Calculated properties

Compound, Symmetry, Case, Method, Remark, Result, measured
monoclinic CrTeSe4, P2/m, -, r2SCAN + spin-orbit coupling, -, Cr orbital moment for magnetization along [101] 0.001 Bohr magnetons; orbital magnetic moment of chromium with spins along [1 0 −0.77] -0.015 Bohr magnetons, -
NdVO4, I41/amd, on the r2SCAN structure, "G0W0 and the Bethe-Salpeter equation, for the lowest exciton, which may be dark or indirect", 4f levels left out, theoretical optical bandgap 3.98 eV, "optical gap = 3.72 eV (zircon, single crystal, 298 K, direct, optical absorption)"